First-principles data

Formula & Space group & Functional & Remark & Result \\
\hline
Cs2ZnSn & Cmcm, #63 & SevenNet-l3i5 (machine-learned potential) & doubtful: it relaxed to a cell whose proportions differ from the given one's by over 8% & Hill-averaged shear modulus G_H 4.14 GPa; E_VRH 10.99 GPa; Γ-point frequency of the computational cell's topmost phonon branch 219.1 cm⁻¹; Hill-averaged Poisson ratio 0.328; polycrystalline longitudinal sound velocity 1.977 km s⁻¹; transverse wave speed c_T in a polycrystalline solid 1.001 km s⁻¹ \\
BaCaAg4S4 & C2/m, #12 & SevenNet-l3i5 (machine-learned potential) & - & Hill-averaged shear modulus G_H 17.29 GPa; E_VRH 46.82 GPa; Γ-point frequency of the computational cell's topmost phonon branch 249.9 cm⁻¹; energy of mixing ΔE_mix (reference states: CaAg2S2 and BaAg2S2, both in space group P-3m1) 19.83 meV per atom; Hill-averaged Poisson ratio 0.354; polycrystalline longitudinal sound velocity 3.796 km s⁻¹ \\